DFT results

Task: estimate the HSE06 result for Hg substituting for Ti in tetragonal SrTiO$_{3}$ (I4/mcm) (charge -1, spin 1/2, about C1 symmetry) (remark: this charge is never the stable one; some of the distortion may be the host's own).
Answer: net spin on all the Hg atoms 0.27 electrons, net spin on all the O atoms 0.70 electrons, net spin on all the Sr atoms -0.01 electrons and net spin on all the Ti atoms 0.04 electrons

Q: What does r²SCAN on HSE06 geometries give for Hg substituting for Si in α-quartz SiO$_{2}$ (P3$_{2}$21) (charge +1, spin 3/2, about C1 symmetry) (remark: a lower, rearranged state exists; the ground state is unsure)?
A: The net spin on all the Hg atoms is 0.11 electrons, the net spin on all the O atoms is 2.91 electrons and the net spin on all the Si atoms is -0.03 electrons.